Computed values

HISS run on hydrogen interstitial defect in a-In-Mg-O, In/Mg = 5/1, site-averaged value (remark: a learned potential made the glass; not checked against measurements; some of its traps are shallow in r2SCAN, and may ionise in a larger cell) finished: energy as a hydroxyl beside two trapped electrons less that as a hydride (charge -1) = -0.24 eV
HISS run on interstitial H in amorphous In-Al-Zn-O with an In:Al:Zn atomic ratio of 3:1:2, site-averaged value (remark: a learned potential made the glass; not checked against measurements; some of its traps are shallow in r2SCAN, and may ionise in a larger cell) finished: energy as a hydroxyl beside two trapped electrons less that as a hydride (charge -1) = -0.42 eV